Computed values

Calculations on Mg on a lattice site next to N on a lattice site in cubic diamond (C) (charge 0, spin 1/2, about Cs symmetry, nucleus: C with 3 C at 1.48 to 1.49 Å and 1 Mg at 1.87 Å, with the most spin) with hybrid DFT (HSE06) yield a ¹³C hyperfine tensor eigenvalue with the smallest absolute value of 12.5 MHz, an intermediate-magnitude principal value of the ¹³C hyperfine tensor of 12.6 MHz, a largest-magnitude principal component of the carbon-13 HFC tensor of 191 MHz and a part of the ¹³C hyperfine constant a_iso due to core-electron spin polarization of -70.4 MHz.

Calculations on an Al-for-B substitution next to a C-for-B substitution in h-BN (at the measured lattice, charge 0, spin 1/2, about C1 symmetry, nucleus: C with 3 N at 1.37 to 1.43 Å, part of the defect and with the most spin) with hybrid DFT (HSE06) yield a ¹³C hyperfine tensor eigenvalue with the smallest absolute value of 65.0 MHz, an intermediate-magnitude principal value of the ¹³C hyperfine tensor of 65.2 MHz, a largest-magnitude principal component of the carbon-13 HFC tensor of 258 MHz and a part of the ¹³C hyperfine constant a_iso due to core-electron spin polarization of -77.3 MHz.

With hybrid DFT (HSE06), we obtain for a vanadium-for-Si substitution next to a vacancy on the Si sublattice in 4H-SiC (space group P63mc) (4H polytype, charge -2, spin 1/2, on the hexagonal site of Si and the quasi-cubic site of Si, about C1 symmetry, nucleus: C with 3 Si at 1.79 to 1.81 Å, 3.31 Å from the atom with the most spin) (remark: the ground state is unsure) a ¹³C hyperfine tensor eigenvalue with the smallest absolute value of 40.0 MHz, an intermediate-magnitude principal value of the ¹³C hyperfine tensor of 40.2 MHz, a largest-magnitude principal component of the carbon-13 HFC tensor of 90.6 MHz and a part of the ¹³C hyperfine constant a_iso due to core-electron spin polarization of -18.8 MHz.

With hybrid DFT (HSE06), we obtain for a C-for-O substitution next to a K interstitial defect in α-quartz SiO2 (charge 0, spin 1/2, about C1 symmetry, nucleus: C with 3 Si at 1.82 to 1.84 Å, part of the defect and with the most spin) a ¹³C hyperfine tensor eigenvalue with the smallest absolute value of -6.12 MHz, an intermediate-magnitude principal value of the ¹³C hyperfine tensor of -6.34 MHz, a largest-magnitude principal component of the carbon-13 HFC tensor of 200 MHz and a part of the ¹³C hyperfine constant a_iso due to core-electron spin polarization of -78.0 MHz.